DFT results

| Compound | System | Theory | Remark | Log10 of the rate constant of crossing the barrier in s⁻¹ (from the adsorbed state, 300 °C) | Log10 of the rate constant of crossing the barrier in s⁻¹ (from the adsorbed state, 400 °C) |
|---|---|---|---|---|---|
| SiO2(101) (α-cristobalite, 4.9 single silanols/nm²) | reaction O-InMe2* + H2O2 → O-InMe(OMe)* + H2O (oxidant's insertion; following O-H* + InMe3 → O-InMe2* + CH4; the grafted In is bonded to one O and one OH of the surface), slab area 1.63 nm² per cell | transition-state theory on HSE06-D3(BJ)//r2SCAN+rVV10 with a ωB97M-V cluster correction | not checked against measurements; a higher saddle may lie on the way; other bonds change too | 0.1 | 2.1 |